Sc2GeTe in No. 156, P3m1 ordering, 38% unlike pairs by MACE-MPA-0 (machine-learned potential) → isotropic aggregate VS 2.670 km s⁻¹, Debye temperature (elastic) 306.8 K
Cu2HgGeSe3Te in No. 40 by PET-MAD-S 1.6 (machine-learned potential) → isotropic aggregate VS 1.821 km s⁻¹, Debye temperature (elastic) 208.9 K
Cd4ZnSeTe4 in No. 8 by r2SCAN → isotropic aggregate VS 1.684 km s⁻¹, Debye temperature (elastic) 176.4 K
MnRuNi2Al4 in No. 123 by PBEsol → isotropic aggregate VS 3.398 km s⁻¹, Debye temperature (elastic) 489.7 K